Ibam Ba2ZnAs2(110) on Pnma BaCO3(001) by r2SCAN+rVV10 → work of separation W_sep 0.683 J m-2, shortest interfacial contact distance 2.69 Å, interface dipole (ID) 1.48 eV
hexagonal GaS(0001) on top of orthorhombic Zn₂SnO₄(101) [spinel (111)] by r2SCAN+rVV10 with HSE06 band edges → valence band lineup (GaS measured from Zn₂SnO₄) -0.539 eV, conduction band lineup (GaS measured from Zn₂SnO₄) -1.08 eV
film of hexagonal AuSn(10-11) on tetragonal SnO₂(100), fit 2 by r2SCAN+rVV10 (remark: this method failed a lab check: work of separation) → work of separation W_sep 0.958 J m-2
Fm-3m InTe(111) on Fm-3m CdF2(110), fit 3 by r2SCAN+rVV10 with HSE06 band edges (remark: this method failed a lab check: a barrier's change between two metals on one substrate) → ΦBn 0.426 eV, ΦBp 4.80 eV
cubic MgS(100) on top of orthorhombic InPO₄(011) by r2SCAN+rVV10 with HSE06 band edges → valence band lineup (MgS measured from InPO₄) 1.61 eV, conduction band lineup (MgS measured from InPO₄) 0.916 eV
GaAsSb (Sb fraction 0.4375)/AlAsSb (Sb fraction 0.4375) heterojunction grown on InP(001) by HSE06 + spin-orbit coupling → conduction band lineup (AlAs₀.₅₆₂₅Sb₀.₄₃₇₅ measured from GaAs₀.₅₆₂₅Sb₀.₄₃₇₅) 0.377 eV, valence band lineup (GaAs₀.₅₆₂₅Sb₀.₄₃₇₅ measured from AlAs₀.₅₆₂₅Sb₀.₄₃₇₅) 0.485 eV, calculated energy gap of GaAs₀.₅₆₂₅Sb₀.₄₃₇₅ 0.690 eV, calculated energy gap of AlAs₀.₅₆₂₅Sb₀.₄₃₇₅ 1.55 eV
film of tetragonal YPO₄(100) on zircon-type YVO₄(100) by r2SCAN+rVV10 → work of separation W_sep 1.80 J m-2, shortest interfacial contact distance 2.24 Å, interface dipole (ID) 0.0546 eV
Fm-3m RbF(100) on P-62m SrP(10-10) by r2SCAN+rVV10 with HSE06 band edges → valence band lineup (RbF measured from SrP) -6.59 eV, conduction band lineup (RbF measured from SrP) 0.0119 eV
Cmcm NaAlF4(010) on I41/a SrMoO4(001) by r2SCAN+rVV10 → work of separation W_sep 0.353 J m-2, shortest interfacial contact distance 2.41 Å, interface dipole (ID) -0.383 eV
O4 Si1 Zn2 (Fd-3m) by r2SCAN meta-GGA → calculated band gap Eg 3.34 eV [measured: O4 Si1 Zn2 (willemite, R-3): band gap = 5.4 eV]
cubic ScPd₃(100) on top of cubic CaS(100) by r2SCAN+rVV10 with HSE06 band edges (remark: this method failed a lab check: a barrier's change between two metals on one substrate) → ΦBn 0.788 eV, ΦBp 2.61 eV
hexagonal MnTe(10-10) on top of cubic BaSnO₃(100) by r2SCAN+rVV10 with HSE06 band edges → valence band lineup (MnTe measured from BaSnO₃) 0.798 eV, conduction band lineup (MnTe measured from BaSnO₃) -0.721 eV
ZnMgSe (Zn fraction 0.75)/AlP heterojunction grown on AlAs₀.₅₆₂₅P₀.₄₃₇₅(110) by HSE06 + spin-orbit coupling (remark: this method failed a lab check: barrier for electrons) → conduction band lineup (AlP measured from Zn₀.₇₅Mg₀.₂₅Se) -0.224 eV
P42/mnm MgF2(110) on F-43m CdS(110) by r2SCAN+rVV10 → work of separation W_sep 0.320 J m-2, shortest interfacial contact distance 2.34 Å, interface dipole (ID) 0.111 eV
cubic KCl(100) on top of orthorhombic As₂O₅(100) by r2SCAN+rVV10 with HSE06 band edges → valence band lineup (KCl measured from As₂O₅) 1.46 eV, conduction band lineup (KCl measured from As₂O₅) 4.26 eV
P1 Ta3 (I-4) by r2SCAN meta-GGA → shear modulus μ 94 GPa, elastic modulus 249 GPa